ion-pair production in the gas phase (e + W(CO)4 → CO⁺ + W(CO)3⁻ + e)
functional: PBE0-D3(BJ)//ωB97X-D3(BJ)
remark: not checked against measurements
thermochemical reaction threshold ΔE(0 K): 14.18 eV

the gas-phase ion-pair formation e⁻ + SnH(OH)2 → Sn(OH)2⁺ + H⁻ + e⁻
functional: CCSD(T)//ωB97X-D3(BJ)
remark: not checked against measurements
thermochemical reaction threshold ΔE(0 K): 9.71 eV

dissociative ionization of gaseous RhO2 into RhO + O⁺ + 2 e⁻ by electron impact
functional: r2SCAN-D4//ωB97X-D3(BJ)
remark: not checked against measurements
thermochemical reaction threshold ΔE(0 K): 18.32 eV

gas-phase ion-pair formation e⁻ + SiH(OMe)3 → SiH(OMe)2⁺ + OCH3⁻ + e⁻
functional: ωB97M-V//ωB97X-D3(BJ)
remark: not checked against measurements
thermochemical reaction threshold ΔE(0 K): 9.99 eV

the gas-phase ion-pair formation e⁻ + SbO2(OH) → SbO2⁺ + OH⁻ + e⁻
functional: CCSD(T)//ωB97X-D3(BJ)
remark: not checked against measurements; a ground state's spin is unsure
thermochemical reaction threshold ΔE(0 K): 11.48 eV

HfF3⁻ + H dissociation channel of electron attachment to an isolated HfHF3 molecule
functional: PBE0-D3(BJ)//ωB97X-D3(BJ)
remark: not checked against measurements
thermochemical reaction threshold ΔE(0 K): 2.14 eV

SbOCl⁻ + Cl dissociation channel of electron attachment to an isolated SbOCl2 molecule
functional: r2SCAN-D4//ωB97X-D3(BJ)
remark: not checked against measurements
thermochemical reaction threshold ΔE(0 K): -0.10 eV

gas-phase dissociative electron attachment e⁻ + Ga(EtCp)Me2 → Ga(EtCp)Me⁻ (rearranged) + CH3
functional: PBE0-D3(BJ)//ωB97X-D3(BJ)
remark: not checked against measurements
thermochemical reaction threshold ΔE(0 K): 1.51 eV

gas-phase ion-pair formation e⁻ + Zn(NMe2) → Zn⁺ + NMe2⁻ + e⁻
functional: B2GP-PLYP-D3(BJ)//ωB97X-D3(BJ)
remark: not checked against measurements
thermochemical reaction threshold ΔE(0 K): 9.25 eV

dissociative ionization of gaseous SiH(SiH3)2 into Si(SiH3)2 + H⁺ + 2 e⁻ by electron impact
functional: r2SCAN-D4//ωB97X-D3(BJ)
remark: not checked against measurements
thermochemical reaction threshold ΔE(0 K): 16.90 eV

gas-phase ion-pair formation e⁻ + Hf(tBu)(OMe)3 → Hf(OMe)3⁺ + tBu⁻ + e⁻
functional: PBE0-D3(BJ)//ωB97X-D3(BJ)
remark: not checked against measurements
thermochemical reaction threshold ΔE(0 K): 8.95 eV

the gas-phase ion-pair formation e⁻ + MoO2ClI → MoOClI⁺ + O⁻ + e⁻
functional: ωB97M-V//ωB97X-D3(BJ)
remark: not checked against measurements
thermochemical reaction threshold ΔE(0 K): 13.31 eV

e + SnF(NH2)3 → F + Sn(NH2)3+ + 2e (dissociative ionization, gas phase)
functional: B2GP-PLYP-D3(BJ)//ωB97X-D3(BJ)
remark: not checked against measurements; a structure keeps a stray imaginary mode
thermochemical reaction threshold ΔE(0 K): 11.55 eV

gas-phase ion-pair formation e⁻ + Si(CH2tBu)F3 → SiF3⁻ + CH2tBu⁺ (rearranged) + e⁻
functional: ωB97M-V//ωB97X-D3(BJ)
remark: not checked against measurements
thermochemical reaction threshold ΔE(0 K): 8.14 eV

the gas-phase ion-pair formation e⁻ + AuCl(PMe3) → AuCl⁻ + PMe3⁺ + e⁻
functional: ωB97M-V//ωB97X-D3(BJ)
remark: not checked against measurements
thermochemical reaction threshold ΔE(0 K): 8.75 eV

gas-phase dissociative electron attachment e⁻ + SeMe(SMe) → SeMe⁻ + SMe
functional: B2GP-PLYP-D3(BJ)//ωB97X-D3(BJ)
remark: not checked against measurements
thermochemical reaction threshold ΔE(0 K): 0.69 eV

gas-phase dissociative electron attachment e⁻ + ZnMe(GeH3) → ZnMe + GeH3⁻
functional: PBE0-D3(BJ)//ωB97X-D3(BJ)
remark: not checked against measurements
thermochemical reaction threshold ΔE(0 K): 1.28 eV

gas-phase dissociative electron attachment e⁻ + CH3CF2 → CH2=CF2 + H⁻, parent molecule: 1,1-difluoroethyl radical
functional: PBE0-D3(BJ)//ωB97X-D3(BJ)
remark: not checked against measurements
thermochemical reaction threshold ΔE(0 K): 1.18 eV

gas-phase ion-pair formation e⁻ + Mo(cod) → Mo⁻ + cod⁺ + e⁻, cod: 1,5-cyclooctadiene
functional: r2SCAN-D4//ωB97X-D3(BJ)
remark: not checked against measurements
thermochemical reaction threshold ΔE(0 K): 9.71 eV

the gas-phase ion-pair formation e⁻ + Pd(OAc)2 → Pd(OAc)⁺ + OAc⁻ + e⁻
functional: ωB97M-V//ωB97X-D3(BJ)
remark: not checked against measurements
thermochemical reaction threshold ΔE(0 K): 8.78 eV

gas-phase dissociative electron attachment e⁻ + TiCl3(NEt2) → TiCl3 + NEt2⁻
functional: r2SCAN-D4//ωB97X-D3(BJ)
remark: not checked against measurements
thermochemical reaction threshold ΔE(0 K): 2.58 eV

F⁻ formation from gaseous GeF2Br2 by electron-induced ion-pair dissociation, leaving GeFBr2⁺
functional: PBE0-D3(BJ)//ωB97X-D3(BJ)
remark: not checked against measurements
thermochemical reaction threshold ΔE(0 K): 10.24 eV

the gas-phase dissociative ionization e⁻ + GaMe3(NHMe2) → GaMe3⁺ + HNMe2 + 2 e⁻
functional: r2SCAN-D4//ωB97X-D3(BJ)
remark: not checked against measurements
thermochemical reaction threshold ΔE(0 K): 9.23 eV

gas-phase dissociative electron attachment e⁻ + InMe2(CH2SiMe3) → InMe2⁻ + CH2SiMe3
functional: r2SCAN-D4//ωB97X-D3(BJ)
remark: not checked against measurements
thermochemical reaction threshold ΔE(0 K): 1.33 eV

gas-phase ion-pair formation e⁻ + GaMe2(NHtBu) → GaMe(NHtBu)⁺ + CH3⁻ + e⁻
functional: B2GP-PLYP-D3(BJ)//ωB97X-D3(BJ)
remark: not checked against measurements
thermochemical reaction threshold ΔE(0 K): 9.04 eV

gas-phase dissociative electron attachment e⁻ + HMe-amd → CH3NHC(CH3)NCH2⁻ + H, parent molecule: N,N'-dimethylacetamidine
functional: ωB97M-V//ωB97X-D3(BJ)
remark: not checked against measurements
thermochemical reaction threshold ΔE(0 K): 3.59 eV

the gas-phase dissociative ionization e⁻ + CoOCl → CoO⁺ + Cl + 2 e⁻
functional: CCSD(T)//ωB97X-D3(BJ)
remark: not checked against measurements; some of this molecule's thresholds have a large triples correction
thermochemical reaction threshold ΔE(0 K): 12.71 eV

gas-phase dissociative ionization e⁻ + SnMe3(tBu) → SnMe2(tBu) + CH3⁺ + 2 e⁻
functional: PBE0-D3(BJ)//ωB97X-D3(BJ)
remark: not checked against measurements
thermochemical reaction threshold ΔE(0 K): 12.86 eV

the gas-phase dissociative electron attachment e⁻ + SbH2Me → SbH2 + CH3⁻
functional: B2GP-PLYP-D3(BJ)//ωB97X-D3(BJ)
remark: not checked against measurements
thermochemical reaction threshold ΔE(0 K): 2.37 eV

the gas-phase dissociative ionization e⁻ + Si(OH)2(OMe)2 → Si(OH)2(OMe) + OCH3⁺ (rearranged) + 2 e⁻
functional: ωB97M-V//ωB97X-D3(BJ)
remark: not checked against measurements
thermochemical reaction threshold ΔE(0 K): 12.51 eV

gas-phase dissociative ionization e⁻ + MoCp(CO)3 → Mo(CO)3⁺ + Cp + 2 e⁻
functional: r2SCAN-D4//ωB97X-D3(BJ)
remark: not checked against measurements
thermochemical reaction threshold ΔE(0 K): 11.90 eV

dissociative ionization of gaseous Mg(NH2) by electron impact yielding Mg⁺ + NH2 + 2 e⁻
functional: ωB97M-V//ωB97X-D3(BJ)
remark: not checked against measurements
thermochemical reaction threshold ΔE(0 K): 9.42 eV